Q: What does GGA-PBEsol give for MoPt2Se4Te2 (space group P-3m1)?
A: The theoretical E_gap is 0.00 eV.

Task: estimate the GW (G0W0 from r2SCAN) result for Zn₄SeS₂Te (space group No. 8).
Answer: theoretical E_gap 2.01 eV